Calculated properties

Pt₅InP in P4/mmm, No. 123; SCAN; enthalpy of formation: -0.5 eV per atom
Li₂WOF₅ in Cm, No. 8; PBEsol; enthalpy of formation: -2.6 eV per atom